Calculations on NiFeBaP2O8 (R3) with GAM (remark: doubtful: it includes the strain energy of another functional's geometry) yield a ΔE_mix vs. R-3 BaFe2P2O8 and R-3 BaNi2P2O8 of 9.287 meV/atom.